Computed values

Within r²SCAN+SOC, Au substituting for Pd in ScPd (Pm-3m) (1 in 16) is found to have a D(E) averaged from about 0.4 eV below to about 0.4 eV above EF of 0.641 states/eV per atom.
Within DFT-LDA, GaPd6Sr2 (C2/m, #12) is found to have a D(E) averaged from about 0.4 eV below to about 0.4 eV above EF of 0.397 states/eV per atom.
Within HSE06 hybrid DFT, the neutral Te vacancy (V_Te) (next to 1 Hf and 2 Ti) in a sheet of TiHf2Se2Te4 (27-atom simulation cell) is found to have a D(E) averaged from about 0.4 eV below to about 0.4 eV above EF of 0.185 states/eV per atom.
Within HSE06 hybrid DFT, Zn3Pt (Pm-3m, #221) is found to have a D(E) averaged from about 0.4 eV below to about 0.4 eV above EF of 0.239 states/eV per atom.
A neutral Sc antisite on the Mg site (Sc_Mg) in NiPdScMg (F-43m, #216) (32-atom simulation cell) was studied in DFT (PBEsol), where its D(E) averaged from about 0.4 eV below to about 0.4 eV above EF equals 0.619 states/eV per atom.
Rh substituting for Co (Rh_Co) (site 3 of 3) in Al4PtCo3 (P4/mmm, #123) (1 in every 12 substituted) was studied in r²SCAN+SOC, where its D(E) averaged from about 0.4 eV below to about 0.4 eV above EF equals 0.433 states/eV per atom.
Within BEEF-vdW, Sb substituting for vanadium (Sb_V) in MoVN2 (P-6m2, #187) (1 in every 9 substituted) is found to have a D(E) averaged from about 0.4 eV below to about 0.4 eV above EF of 0.493 states/eV per atom.
Hf5Sn3 (P63/mcm) was studied in r2SCAN meta-GGA, where its D(E) averaged from about 0.4 eV below to about 0.4 eV above EF equals 0.548 states/eV per atom.
Ag substituting for Pd (Ag_Pd) in Zn2PdMg5 (Fmmm, #69) (1 in every 4 substituted) was studied in SOGGA (remark: doubtful), where its D(E) averaged from about 0.4 eV below to about 0.4 eV above EF equals 0.309 states/eV per atom.
Within HSE06 hybrid DFT, a neutral O interstitial in Y6As5Bi (C2/m) (36-atom cell) is found to have a D(E) averaged from about 0.4 eV below to about 0.4 eV above EF of 0.070 states/eV per atom.
Sc substituting for Ca (Sc_Ca) in AlZn7Ca2 (P-4m2, #115) (1 in every 8 substituted) was studied in HISS, where its D(E) averaged from about 0.4 eV below to about 0.4 eV above EF equals 0.351 states/eV per atom.
Sc6Te3S2 (C2, #5) was studied in DFT (PBEsol), where its D(E) averaged from about 0.4 eV below to about 0.4 eV above EF equals 0.618 states/eV per atom, its shear modulus (VRH average) equals 30.26 GPa, its Hill-averaged Young's modulus equals 78.99 GPa, its highest Gamma-point phonon wavenumber of the calculated cell equals 353.9 cm-1, its Poisson's ratio (Hill) equals 0.305 and its longitudinal acoustic velocity (polycrystalline average) equals 4.750 km s⁻¹.
Within HISS, GaMn (R-3m, #166) is found to have a D(E) averaged from about 0.4 eV below to about 0.4 eV above EF of 0.388 states/eV per atom, a spin polarization near EF of -34.67 % and a maximum local spin moment of 3.915 μB.
Within MS1, In3Al5P6Sb2 (Cm) is found to have a D(E) averaged from about 0.4 eV below to about 0.4 eV above EF of 0.075 states/eV per atom.
Within DFT (PBEsol), Zr substituting for Y in YRh2GaSi (P4/nmm) (1 in 8) is found to have a D(E) averaged from about 0.4 eV below to about 0.4 eV above EF of 0.486 states/eV per atom.
Within DFT-LDA, Pd6FeHf (P63/mmc, #194) is found to have a D(E) averaged from about 0.4 eV below to about 0.4 eV above EF of 0.688 states/eV per atom, a spin polarization near EF of -30.54 % and a maximum local spin moment of 3.214 μB.